Calculated properties

At the r2SCAN+rVV10 level, SnGeSe$_2$ in P4mm shows a heat of formation of -0.14 eV/atom.